First-principles data

formula	system	functional	remark	ΔE vs. wurtzite (B4) [meV per formula unit]
layered hexagonal (held flat) GaN with Dy on 25% of the cation sites	stress-free, one quasi-random Ga36Dy12N48 cell	r2SCAN+rVV10	not checked against measurements	321.5
layered hexagonal ZnO alloyed with Li and B (16.7% and 16.7% of the cation sublattice, respectively), flat layers imposed	relaxed lattice parameters and positions (zero stress), one Zn₃₂Li₈B₈O₄₈ SQS, no configurational averaging	DFT (LDA)	not checked against measurements	140.9
layered hexagonal (held flat) GaN with Sr on 12.5% of the cation sites and Ti on 12.5% of the cation sites	stress-free, one quasi-random Ga36Sr6Ti6N48 cell	DFT (LDA)	not checked against measurements	334.1
layered hexagonal AlN alloyed with Ca and Hf (16.7% and 16.7% of the cation sublattice, respectively), flat layers imposed	relaxed lattice parameters and positions (zero stress), one Al₃₂Ca₈Hf₈N₄₈ SQS, no configurational averaging	DFT (LDA)	not checked against measurements	111.0
halite-structured AlN with a cation-site Ca occupancy of 4.17% and an anion-site O occupancy of 4.17%	relaxed lattice parameters and positions (zero stress), one Al₄₆Ca₂N₄₆O₂ SQS, no configurational averaging	r2SCAN+rVV10	this method missed its lab check	317.2
layered hexagonal (held flat) GaN with Zn on 25% of the cation sites and Zr on 25% of the cation sites	stress-free, one quasi-random Ga24Zn12Zr12N48 cell	DFT (LDA)	not checked against measurements	180.7
layered hexagonal (held flat) Al0.75Sc0.25N with Si on 18.8% of the cation sites and compensating vacancies on 6.25% of the cation sites	stress-free, one quasi-random Al24Sc12Si9N48 cell	HSE06 on r2SCAN+rVV10 geometries	not checked against measurements	126.0
layered hexagonal (held flat) AlN with Sc on 33.3% of the cation sites, with the dopants filling adjacent basal planes in turn	stress-free, Al32Sc16N48 cell	DFT-PBEsol	not checked against measurements	36.0
(Mg, Si)-codoped AlN in the rocksalt structure (16.7% and 16.7% of cation sites, respectively)	relaxed lattice parameters and positions (zero stress), one Al₃₂Mg₈Si₈N₄₈ SQS, no configurational averaging	DFT (LDA)	the same calculation in r2SCAN+rVV10 missed its lab check	204.7
cubic (B1) Al₀.₇₅Sc₀.₂₅N with 6.25% Mg on the cation sublattice and 2.08% compensating vacancies on the N sublattice	relaxed lattice parameters and positions (zero stress), one Al₃₃Sc₁₂Mg₃N₄₇ SQS, no configurational averaging	DFT-r2SCAN	the same calculation in r2SCAN+rVV10 missed its lab check	149.6
zinc blende AlN with Ca on 12.5% of the cation sites and Zr on 12.5% of the cation sites	stress-free, one quasi-random Al36Ca6Zr6N48 cell	HSE06 on r2SCAN+rVV10 geometries	not checked against measurements	82.1
In-doped zinc-blende GaN (4.17% of cations replaced)	relaxed lattice parameters and positions (zero stress), one Ga₄₆In₂N₄₈ SQS, no configurational averaging	r2SCAN+rVV10	not checked against measurements	13.9
layered hexagonal (held flat) Al0.75Sc0.25N with In on 12.5% of the cation sites	stress-free, one quasi-random Al30Sc12In6N48 cell	HSE06 on r2SCAN+rVV10 geometries	not checked against measurements	157.6
Ga-doped zinc-blende AlN (16.7% of cations replaced)	relaxed lattice parameters and positions (zero stress), one Al₄₀Ga₈N₄₈ SQS, no configurational averaging	DFT-r2SCAN	not checked against measurements	38.6
zinc blende AlN with Er on 41.7% of the cation sites	stress-free, one quasi-random Al28Er20N48 cell	DFT-r2SCAN	not checked against measurements	99.7
layered hexagonal GaN alloyed with Mg and Ti (25% and 25% of the cation sublattice, respectively), flat layers imposed	relaxed lattice parameters and positions (zero stress), one Ga₂₄Mg₁₂Ti₁₂N₄₈ SQS, no configurational averaging	HSE06 on r2SCAN+rVV10 geometries	not checked against measurements	158.1
In-doped zinc-blende Al₀.₇₅Sc₀.₂₅N (16.7% of cations replaced)	relaxed lattice parameters and positions (zero stress), one Al₂₈Sc₁₂In₈N₄₈ SQS, no configurational averaging	r2SCAN+rVV10	not checked against measurements	82.1
Sc-doped zinc-blende AlN (16.7% of cations replaced)	relaxed lattice parameters and positions (zero stress), one Al₄₀Sc₈N₄₈ SQS, no configurational averaging	DFT-PBEsol	not checked against measurements	61.0
zinc blende Ga0.75Sc0.25N with La on 16.7% of the cation sites	stress-free, one quasi-random Ga28Sc12La8N48 cell	DFT (LDA)	not checked against measurements	44.0
sphalerite-structure GaN:(Mg,Nb) with 8.33 at.% Mg and 4.17 at.% Nb relative to all cations	relaxed lattice parameters and positions (zero stress), one Ga₄₂Mg₄Nb₂N₄₈ SQS, no configurational averaging	r2SCAN+rVV10	not checked against measurements	54.4
cubic rock salt AlN:O (O on 6.25% of anion sites) with compensating cation vacancies on 2.08% of cation sites	Al₄₇N₄₅O₃ supercell, cell shape and volume relaxed to zero stress	r2SCAN+rVV10	this method missed its lab check	289.2
GaN in the flat-layer P6_3/mmc-type hexagonal structure (planarity imposed), 25% of cation sites occupied by Y	relaxed lattice parameters and positions (zero stress), one Ga₃₆Y₁₂N₄₈ SQS, no configurational averaging	DFT-r2SCAN	not checked against measurements	317.5
rocksalt-structured GaN with substitutional Lu at a cation fraction of 50%	relaxed lattice parameters and positions (zero stress), one Ga₂₄Lu₂₄N₄₈ SQS, no configurational averaging	DFT-PBEsol	the same calculation in r2SCAN+rVV10 missed its lab check	207.8
rock salt Al0.67Sc0.33N with Ti on 2.08% of the cation sites and C on 2.08% of the anion sites	stress-free, one quasi-random Al31Sc16TiCN47 cell	HSE06 on r2SCAN+rVV10 geometries	the same calculation in r2SCAN+rVV10 missed its lab check	101.6